First-principles data

When a thin film exposing the (100) face of MoWSi₄ (about 8 Å thick ({001} on the underlying tetragonal axes)) is calculated with PBEsol, the density of states within about 0.2 eV of the Fermi energy is 0.560 states/eV per atom.

When the (100) surface of GeSiO4 in P21 (8.8 Å film) is calculated with PBE+D3(BJ) (remark: doubtful: it includes the strain energy of another functional's geometry), the E_surf is 0.92 J m⁻².

In the lab, HfSiO4 (amorphous) shows a band gap of 6.0 eV. We ran BLYP on HfSiO4 in I41/amd and found that its calculated width of the largest electronic gap close to EF is 5.349 eV and its calculated energy gap between occupied and unoccupied states is 5.349 eV.

We ran WC on the (110) surface of Co2FeAl in Fm-3m (8.0 Å film) and found that its net spin moment is 1.21 μB/atom.

We ran MACE-MPA-0 (machine-learned potential) on Te substituting for Se (site 5 of 7) in Nb2Mo2SSe7 in P3m1 (1 in 21) (remark: doubtful: it includes the strain energy of another functional's geometry) and found that its ΔE_sub is 0.52 eV.

We ran PET-MAD-S 1.6 (machine-learned potential) on In₂Cu₂STe₃ in C2 and found that its formation enthalpy is -0.42 eV per atom.

We ran PET-MAD-S 1.6 (machine-learned potential) on Zn₄TeSe₃ in P-43m and found that its volume is 24.1 Å³ per atom.

We ran PBEsol on a thin film exposing the (100) face of hafnium monosilicide (HfSi) (about 14 Å thick, with Ti for the outermost Hf) and found that its mean nearest-neighbour distance is 2.535 Å, its z_max − z_min of the atomic positions is 11.67 Å and its substituent–host nearest-neighbor distance in the film is 2.486 Å.

When substitutional Cd in gamma-nickel (1 in 27) is calculated with PBEsol, the density of states within about 0.4 eV of the Fermi energy is 1.478 states/eV per atom, the spin polarisation near the Fermi level is -68.56 %, the total spin moment per cell is 16.1 μB and the largest local magnetic moment (spin contribution) is 0.707 μB.

When Ge incorporated on the Al sublattice in cubic aluminum nitride in F-43m (1 in 27) is calculated with PBE+D3, the ΔE_sub is 4.09 eV.

We ran HSE06 on a (10-10) film of ZnSe (about 10 Å thick, with S for the outermost Se) and found that its ionization potential is 6.48 eV.

We ran PBE on the (11-20) surface of GaAlAsSb in P3m1 (8.3 Å film) and found that its conduction band minimum below the vacuum level is 3.96 eV.